Simulation summary

At the PBE level, the (0001) surface of hexagonal WPb2 (P6222, no. 180) (12.7 Å thick film) shows a mean distance to the nearest neighbour of 2.891 Å, a distance between the film's outermost nuclei of 10.72 Å and a shortest distance between two atoms of 2.716 Å.

According to PBE, the (11-20) surface of rhombohedral Al2NP (R3m, no. 160) (6.9 Å thick film) has a mean distance to the nearest neighbour of 1.980 Å, a distance between the film's outermost nuclei of 6.343 Å and a shortest distance between two atoms of 1.828 Å.